crystal	symmetry	system	method	remark	result
orthorhombic LiGaSeS	I2_12_12_1, orthorhombic	(001) in-plane biaxial strain of +1.5%	r2SCAN	doubtful: two programs disagree under PBEsol	minimum distance from S to its nearest neighbors 2.297 Å
tetragonal LaScPt2Zn	I-4m2, tetragonal	(001) in-plane biaxial strain of +1.5%	r2SCAN+SOC	-	theoretical energy gap 0.0 eV